Q: What does r2SCAN give for the (010) surface of Ti5VC5 (space group C2/m)?
A: The work function is 3.91 eV.

Q: What does r2SCAN give for a (01-15)-oriented rhombohedral Zr4CN3 surface (space group R-3m)?
A: The work function is 2.98 eV.

Q: What does r2SCAN+rVV10 give for a (112)-oriented orthorhombic Sr2SnBi2 surface (space group Immm)?
A: The work function is 3.39 eV.

Task: estimate the r2SCAN+rVV10 result for the (101) surface of Ag8Se (space group I4/mmm).
Answer: work function 4.84 eV

Q: What does r2SCAN+rVV10 give for the (01-12) surface of AcGaN (space group R-3m)?
A: The work function is 2.54 eV.

Task: estimate the r2SCAN result for a (102)-oriented tetragonal SrCu4Si3 surface (space group P4/mmm).
Answer: work function 3.81 eV

Q: What does r2SCAN+rVV10 give for a (10-1)-oriented monoclinic HgGeSe surface (space group P2_1/m)?
A: The work function is 4.38 eV.

Q: What does r2SCAN give for a (013)-oriented orthorhombic Pr3Cu4Si4 surface (space group Immm)?
A: The work function is 3.16 eV.

Task: estimate the r2SCAN result for the (21-1) surface of Ti4Ir3 (space group P-1).
Answer: work function 4.35 eV

Q: What does r2SCAN give for a (10-2)-oriented monoclinic La2ZnRhO6 surface (space group P2_1/c)?
A: The work function is 3.79 eV.

Q: What does r2SCAN give for a (10-10)-oriented hexagonal Ti10In3Sb3 surface (space group P-62m)?
A: The work function is 4.33 eV.

Task: estimate the r2SCAN result for the (10-10) surface of beta-Nb2C (space group P-31m).
Answer: work function 3.28 eV

Task: estimate the r2SCAN result for the (0001) surface of PrRhBr (space group P-3m1).
Answer: work function 4.76 eV

Q: What does r2SCAN+rVV10 give for the (10-10) surface of Sc2SbTe (space group P63/mmc)?
A: The work function is 3.93 eV.

Task: estimate the r2SCAN result for a (001)-oriented tetragonal Zr2Ga surface (space group I4/mcm).
Answer: work function 4.46 eV

Q: What does r2SCAN give for the (0001) surface of Sc2Fe3Si (space group P63/mmc)?
A: The work function is 3.40 eV.

Q: What does r2SCAN give for the (031) surface of HfTaRe (space group Imma)?
A: The work function is 3.64 eV.

Q: What does r2SCAN give for a (01-18)-oriented rhombohedral Hf2ZrC2 surface (space group R-3m)?
A: The work function is 3.35 eV.

Task: estimate the r2SCAN result for a (10-14)-oriented rhombohedral Sc2SiS surface (space group R-3m).
Answer: work function 4.06 eV

Task: estimate the r2SCAN result for a (101)-oriented orthorhombic YNi4Ge2 surface (space group Pnma) (without spin polarization).
Answer: work function 4.13 eV

Q: What does r2SCAN give for a (010)-oriented monoclinic vanadium(IV) oxide surface (space group C2)?
A: The work function is 4.97 eV.
In the lab, VO2 (P21/c) shows a work function of 4.81 eV.

Q: What does r2SCAN+rVV10 give for the (013) surface of Mg6GaGe2 (space group Immm)?
A: The work function is 3.69 eV.

Q: What does r2SCAN+rVV10 give for a (210)-oriented orthorhombic BaInAs surface (space group Pnma)?
A: The work function is 3.21 eV.

Q: What does r2SCAN give for a (100)-oriented tetragonal Nb8Re surface (space group I4/mmm)?
A: The work function is 3.71 eV.